Calculated properties

one Ni atom adsorbed on the Ta(110) slab with an applied equibiaxial tensile strain of 3% by r²SCAN+rVV10 (remark: the program warned about an electronic state) -> distance to the nearest Ta atom (at its lowest site) 2.43 Å, height above the clean surface's outermost atom (at its lowest site) 1.67 Å, Bader charge (at its lowest site) -0.70 e, magnitude of its Hirshfeld spin moment (at its lowest site) 0.00 μB